DFT results

Si-Ge bond breaking by HF2⁻(aq) in SiGe modeled as a Si(GeH3)3-GeH3 cluster, 3 additional explicit H₂O, etchant at 1 mol L⁻¹, associative reaction path by LC-ωPBE-D3(BJ)/SMD//B3LYP-D4 (remark: this method missed its lab check) → G_rel of the reactant complex (RC) at 25 °C, with the infinitely separated reactants set to zero 29.0 kJ/mol, G(TS1) − ΣG(isolated reactants) at 25 °C (Si–F bond formation and 2 H transfers) 83.4 kJ/mol, Gibbs energy change from the separated reactants to the first intermediate (adduct) at 25 °C 80.3 kJ/mol, Gibbs free energy change ΔG on going from the separated reactants to the second TS (Si–Ge scission) at 25 °C 124.5 kJ/mol, free energy of intermediate 2, with the bond cleaved and a new group on the centre, relative to the isolated reactants at 25 °C 117.0 kJ/mol, relative Gibbs energy of the post-reaction complex (25 °C, separated reactants as zero) -8.3 kJ/mol
amorphous SiO2 with a surface OH density of 4.1 nm⁻², Si atom (in a molecule with no bond to the surface; bonded to 3 C and Cl) of intact adsorbed SiMe3Cl, adsorbed at a surface density of 0.69 × 10¹⁴ per cm² by PBEsol ΔSCF on r²SCAN+rVV10 geometries (remark: its lab check passed, but had no case like this; one small patch, and a learned potential made the glass; the surface is metastable, as it has a lower form) → Si 2p3/2 core-level binding energy (CLBE, from the surface's pre-adsorption vacuum level, aligned to one measured peak) 106.70 eV, Si 2p3/2 relative binding energy (substrate line set to zero) -1.89 eV
gas-phase reaction AsH2(OH) → AsH + H2O by transition-state theory on ωB97M-V//PBE0-D3(BJ) (remark: not checked against measurements; the products need a change of spin) → base-10 logarithm of the high-pressure limiting rate constant (in s⁻¹) at 200 °C -10.8, base-10 logarithm of the high-pressure limiting rate constant (in s⁻¹) at 300 °C -6.5, base-10 logarithm of the high-pressure limiting rate constant (in s⁻¹) at 400 °C -3.5
gaseous GeCl(NMe2)2⁻, singlet, anion of: chlorobis(dimethylamido)germanium by ωB97X-D3(BJ) → interatomic distance d(Ge-Cl) 2.392 angstrom, shortest central atom–ligand distance d(Ge–N) 1.901 angstrom, max. central atom-ligand distance d(Ge-N) 1.939 angstrom, narrowest Cl–Ge–N angle 94 deg, largest angle subtended at Ge by Cl and N 99 deg, N–Ge–N valence angle 94 deg
gaseous Al(vinyl)Cl⁻, singlet, anion of: chloro(vinyl)aluminium by ωB97X-D3(BJ) → energy of zero-point vibrations 1.140 eV, lowest vibrational frequency in the harmonic approximation 57 cm⁻¹, highest normal-mode frequency (harmonic) 3126 cm⁻¹
gas-phase dissociative ionization e⁻ + As(vinyl)3 → As(vinyl)2⁺ + C2H3 + 2 e⁻ by ωB97M-V//ωB97X-D3(BJ) (remark: not checked against measurements) → thermodynamic threshold energy at 0 K 10.20 eV
MoSi2 (space group I4/mmm), Sb on Si's site by r²SCAN + defect scattering theory (remark: not checked against measurements; only the initial slope, as a whole at.% may add far less; may not be converged with the cell's size) → isotropic average of the dilute-limit defect resistivity per at.% 18.9 μΩ cm per at.%, dilute-limit defect resistivity per at.% for current along a 20.6 μΩ cm per at.%, Δρ0,c per at.% in the dilute limit 15.5 μΩ cm per at.%
single gas-phase pair of neutral Ru and Xe atoms, pair potential normalized to the Coulomb repulsion of the bare nuclei, lowest electronic state obtained by scalar-relativistic r²SCAN (remark: not checked against measurements) → Coulomb screening function at an internuclear distance of 0.35 Å 0.0913, Coulomb screening function at an internuclear distance of 0.4 Å 0.0721, Coulomb screening function at an internuclear distance of 0.45 Å 0.0586, Coulomb screening function at an internuclear distance of 0.5 Å 0.0484, Coulomb screening function at an internuclear distance of 0.6 Å 0.0332, Coulomb screening function at an internuclear distance of 0.7 Å 0.0224
clean Mo(110) surface versus an a-SiO2 surface with 4.1 OH groups per nm², initial uptake of MoOCl4 after the inhibitor butanal (100 Pa; a layer with a one-molecule gap in each cell wherever it stays), p_precursor = 10 Pa by transition-state theory on r²SCAN+rVV10 (no better than guessing on published processes) (remark: this method missed its lab check on sticking probabilities; first steps on ideal surfaces, not a film's selectivity; one patch of a glass that a learned potential made; the limits are for a further step that takes 1 s or no time; the slab has a lower form; this approach missed its lab check on selectivity; uptake on Mo(110) is rough) → lower estimate of log10 of the relative uptake rate, Mo(110) vs. SiO2, at T = 550 °C 0.9, upper bound of log_10(r_Mo(110)/r_SiO2), r = uptake rate, at 550 °C 2.3
electron-impact cracking of WCl6 gas to WCl5⁺ + Cl + 2e⁻ by CCSD(T)//ωB97X-D3(BJ) (remark: not checked against measurements; some of this molecule's thresholds have a large triples correction) → thermodynamic threshold energy at 0 K 10.68 eV
InGaZnO4 (indium gallium zinc oxide) (space group #10), F–F complex (F_O–F_i), ordered cations, ground-state configuration in each charge state by DFT (r2SCAN) (remark: not checked against measurements) → P_min (q = 0), lowest principal value of the elastic dipole tensor Pij (P > 0 for expansion) 6.7 eV, second-largest principal component of the elastic dipole tensor for charge state 0 (positive if the defect expands the lattice) 13.3 eV, largest principal value of the elastic dipole tensor in charge state 0 (positive for lattice expansion) 17.1 eV
H⁺ release from aqueous [Al(SO4)(H2O)5]⁺ to form dissolved [Al(SO4)(OH)(H2O)4], ligand, in any protonation state: sulfate by ωB97M-V/SMD//B3LYP-D4 with 12 explicit outer waters plus a DLPNO-CCSD(T) correction found without them (remark: the same calculation in ωB97M-V/SMD missed its lab check; the method's mean absolute error on like measurements is 1.9 log units) → pKa (25 °C) 6.3
neutral loss of CO on electron ionization of gaseous MoCl2(CO) (products: MoCl2⁺ + CO + 2 e⁻) by PBE0-D3(BJ)//ωB97X-D3(BJ) (remark: not checked against measurements; a ground state's spin is unsure) → thermodynamic threshold energy at 0 K 9.85 eV
Ta in place of one Co atom 3.8 Å below the Si-terminated CoSi2(111) surface, Ta relaxes off the site by BEEF-vdW on rescaled rev-vdW-DF2 geometries (remark: the same calculation in rev-vdW-DF2 missed its lab check on pure metals; the thin clean slab is slightly more stable with its upper planes slid) → Ta-on-Co substitutional formation energy E_form with chemical potentials from the elemental solids (Co ferromagnetic) 2.20 eV
PF3/Co(0001) adsorption system by detailed balance with unit sticking on RPBE//rev-vdW-DF2 (remark: the same calculation in rev-vdW-DF2 missed its lab check on binding energies) → log₁₀ of the desorption rate coefficient in s⁻¹ at 200 °C 8.3, log₁₀ of the desorption rate coefficient in s⁻¹ at 300 °C 9.7, log₁₀ of the desorption rate coefficient in s⁻¹ at 400 °C 10.6
Ir(111) clean surface, reaction Me* + H* → CH4 (ligand's removal by adsorbed hydrogen; following CH4 → Me* + H*), 1.02 nm² supercell by transition-state theory on rev-vdW-DF2//r²SCAN+rVV10 (remark: not checked against measurements) → log10 of the rate constant in s⁻¹ at 100 °C 4.8, log10 of the rate constant in s⁻¹ at 200 °C 6.6, log10 of the rate constant in s⁻¹ at 300 °C 7.8, log10 of the rate constant in s⁻¹ at 400 °C 8.7
amorphous multicomponent oxide with In, Ga and Zn cations in a mole ratio of 2:2:1, O atom (bonded to 3 In; 3.00 Å from the defect) at interstitial H (charge +1; as a hydroxyl; nearest metals In at 2.6 Å, In at 2.8 Å, In at 2.9 Å, In at 3.0 Å and Ga at 3.1 Å) by HSE06 on r²SCAN geometries (remark: such values missed their lab check; a learned potential made the glass) → electric quadrupole coupling constant C_Q of the O-17 nucleus 5.83 MHz
clean Ru(0001) surface, reaction MoOF4 → MoF4* + O*, supercell area 1.01 nm², p_gas = 10 Pa by transition-state theory on rev-vdW-DF2//r²SCAN+rVV10 (remark: this method missed its lab check on sticking probabilities; a lower path may exist; a structure isn't fully relaxed; an unconfirmed saddle; the adsorbed molecule has a nearly broken bond; with estimated vibrations) → log k (base 10, k in s⁻¹) for the surface reaction from the adsorbed state at 250 °C 9.3
a free-standing (110) film of 10 cation layers cut from rock salt (Fm-3m) AlN, bare by PBEsol on r²SCAN+rVV10 geometries (remark: not checked against measurements) → surface formation energy (mean of both faces) 3.43 J/m2, total energy minus that of bulk wurtzite (B4, P63mc) 698.2 meV per cation, energy of the crystal that it was cut from relative to the bulk wurtzite (P63mc) phase 207.2 meV per cation, absolute vacuum-level difference between the two surfaces 0.01 eV
hydroxylated m-ZrO2(-111), bridging OH coverage 4.5 nm⁻², reaction Ru(tmm)(CO)3 → Ru(tmm)(CO)2* + CO (Ru(tmm)(CO)3 = tricarbonyl(trimethylenemethane)ruthenium) at a full inhibitor layer of (dimethylamino)trimethylsilane (bound by SiMe3(NMe2) + H* → SiC3H9* + C2H7N; 3.0 per nm²), surface cell area 1.33 nm² by ωB97M-V//r²SCAN+rVV10 (remark: not checked against measurements; from a constrained structure, not a true saddle) → transition-state energy relative to the separated reactants 3.18 eV, activation barrier from the adsorbed state 3.68 eV, shift of the transition-state energy by the inhibitor, inhibited less uninhibited surface, each at its best site 2.50 eV
Au (space group #225), under [111] uniaxial tensile stress by DFT (r2SCAN) → Young's modulus E in the linear elastic regime 68 GPa
NbAs (niobium arsenide) (space group #109), freestanding 1.77 nm (001) film, 12 atomic layers thick, inequivalent surfaces, Nb-terminated top covered by an ordered nitrogen overlayer at 8.3 atoms nm⁻² by RPBE on rescaled r²SCAN geometries → density of states at the Fermi energy per conductor atom 0.391 states/(eV atom)
clean Cu(111) surface, bis(cyclopentadienyl)ruthenium adsorbed on a full inhibitor layer of acetylacetone (enol) (bound by Hacac → C5H7O2* + ½ H2; 2.7 per nm²), less one molecule per cell,, surface cell area 1.48 nm² by transition-state theory on rev-vdW-DF2//r²SCAN+rVV10 (remark: not checked against measurements; with estimated vibrations) → Arrhenius parameter Ea of molecular desorption at 250 °C 0.72 eV, 150 °C rate constant for desorption as the intact molecule, as log10(k/s⁻¹) 7.6, 250 °C rate constant for desorption as the intact molecule, as log10(k/s⁻¹) 9.3, 350 °C rate constant for desorption as the intact molecule, as log10(k/s⁻¹) 10.4
amorphous-phase In2O3, O atom (bonded to 4 In; 3.10 Å from the defect) at an O vacancy (charge 0; the missing O was bonded to 4 In; nearest metals In at 1.6 Å, In at 1.8 Å, In at 2.4 Å, In at 2.5 Å and In at 3.7 Å) by LAK on r²SCAN geometries (remark: such values missed their lab check; a learned potential made the glass) → electric quadrupole coupling constant C_Q of the O-17 nucleus -2.35 MHz
rutile TiO2 with 2 Al for Ti and 2 Ta for Ti in 8 formula units, lowest arrangement found, stress-free, space group Imma, the ideal rutile cell's axes a ≤ b, single domain at 0 K and fixed strain by r²SCAN+rVV10 with PBEsol's Born charges and ε∞ (remark: this method missed its lab check; undoped rutile TiO2 comes out much too soft) → orientationally averaged static dielectric constant 64.1, static κ along the a axis 51.4, b-axis static dielectric constant 51.4, static dielectric constant along c 89.5
amorphous In-Ga-Zn oxide (In:Ga:Zn = 1:2:1), O atom (bonded to 2 Ga and 1 Zn; 3.02 Å from the defect) at an O vacancy (charge 0; the missing O was bonded to 1 In, 2 Ga and 1 Zn; nearest metals In at 1.4 Å, Ga at 1.8 Å, Zn at 2.5 Å, Ga at 2.5 Å and Ga at 3.5 Å) by LAK on r²SCAN geometries (remark: such values missed their lab check; a learned potential made the glass) → electric quadrupole coupling constant C_Q of the O-17 nucleus 4.19 MHz
Si(111), with one H on each top Si atom, C atom (in C5H9O2; bonded to 3 H and C; one of 2 alike) of reacted acetylacetone (enol) (turned into C5H9O2 (with H from the slab, on Si)), coverage 0.87 per nm² by HSE06 ΔSCF on r²SCAN+rVV10 geometries (remark: not checked against measurements; other products may be lower) → C 1s binding energy shift relative to C bonded to 3 H and C in gas-phase Hacac (1.50 Å from its heavy neighbor) -1.57 eV
addition WO2Cl2(g) + H2(g) → WH(O)(OH)Cl2(g) by ωB97M-V//ωB97X-D3(BJ) (remark: not checked against measurements) → enthalpy of reaction at 298 K 33.0 kJ/mol, ΔG of reaction at 100 °C and 1 bar 71.3 kJ/mol, ΔG of reaction at 200 °C and 1 bar 81.8 kJ/mol, ΔG of reaction at 300 °C and 1 bar 92.4 kJ/mol, ΔG of reaction at 400 °C and 1 bar 103.0 kJ/mol
NiSi2 (space group Fm-3m), interstitial Ni by r²SCAN + transition-state theory with r²SCAN vibrations (remark: this method missed its lab check on diffusion in compounds; an unusually small prefactor, for which the harmonic approximation is untested) → log10 Dd (Dd in cm²/s, diffusivity of the defect itself, T = 300 °C) -17.3
gaseous 1,3-C4F6, name: hexafluoro-1,3-butadiene by ωB97M-V//ωB97X-D3(BJ) → adiabatic ionisation energy 8.95 eV, adiabatic electron affinity (AEA) 0.27 eV
gaseous PH(NH2), name: amidohydridophosphorus by CCSD(T)//ωB97X-D3(BJ) (remark: not checked against measurements; a structure keeps a stray imaginary mode) → vertical IP 7.39 eV, adiabatic ionisation energy 7.34 eV, adiabatic electron affinity (AEA) 0.58 eV
Ru(EtCp)2 adsorbed on TiN(111), with a full layer of NH in the places of the next N, adsorbed without dissociation, 0.68/nm² by vdW-DF2 (remark: not checked against measurements; an idealized termination) → adsorption energy (negative if bound) -0.83 eV